First-principles data

With DFT-PBEsol, we obtain for MgBeMn₂Te₄ (Cm) a lattice constant a of 7.303 Å, a length of lattice vector b of 4.280 Å, a cell parameter along the c axis of 14.63 Å, a crystal density of 4.821 g/cm³, a mean NN distance of 2.586 Å and an angle β between the conventional lattice vectors a and c of 100.1 deg.

With DFT-r2SCAN, we obtain for Au₃AgSn₃ (Cm) (-1% (100) biaxial strain) a lattice constant a of 13.39 Å, a length of lattice vector b of 4.321 Å, a cell parameter along the c axis of 5.541 Å, a crystal density of 11.35 g/cm³, a mean NN distance of 2.778 Å and a shortest Sn–X distance (X in the first shell) of 2.716 Å.

Calculations on ordered YAs₀.₅Sb₀.₅ (P3m1) (under 6 GPa pressure) with DFT-r2SCAN yield a lattice constant a of 4.105 Å, a cell parameter along the c axis of 14.08 Å, a crystal density of 6.052 g/cm³, a mean NN distance of 2.923 Å, a shortest As–X distance (X in the first shell) of 2.848 Å and a largest As–ligand distance in the first coordination shell of 2.935 Å.

Calculations on Sc₄PSeS₂ (P2/m) (+1% (100) biaxial strain) with DFT-r2SCAN yield a lattice constant a of 6.437 Å, a length of lattice vector b of 3.779 Å, a cell parameter along the c axis of 6.619 Å, a crystal density of 3.876 g/cm³, a mean NN distance of 2.625 Å and a shortest Se–X distance (X in the first shell) of 2.743 Å.

Calculations on BaAs₂O₆ (C2/c) with DFT-HSE06 yield a lattice constant a of 7.394 Å, a length of lattice vector b of 17.84 Å, a cell parameter along the c axis of 5.003 Å, a crystal density of 4.942 g/cm³, a mean NN distance of 1.847 Å and an angle β between the conventional lattice vectors a and c of 128.7 deg.

With DFT-r2SCAN, we obtain for CdHg4Se5 (I-4) (-3% biaxial strain in the (001) plane) a lattice constant a of 9.481 Å, a cell parameter along the c axis of 6.455 Å, a crystal density of 7.495 g/cm³, a mean NN distance of 2.657 Å, a shortest Se–X distance (X in the first shell) of 2.648 Å and a largest Se–ligand distance in the first coordination shell of 2.672 Å.

Calculations on InB₇P₆As₂ (P3m1) (-0.8% (0001) biaxial strain) with r2SCAN+D3(BJ) yield a lattice constant a of 3.151 Å, a cell parameter along the c axis of 24.84 Å, a crystal density of 4.092 g/cm³, a mean NN distance of 2.002 Å, a shortest P–X distance (X in the first shell) of 1.936 Å and a largest P–ligand distance in the first coordination shell of 1.974 Å.

With DFT-r2SCAN, we obtain for IrCoGa₂ (P4/mmm) a lattice constant a of 2.943 Å, a cell parameter along the c axis of 5.908 Å, a crystal density of 12.68 g/cm³ and a mean NN distance of 2.521 Å.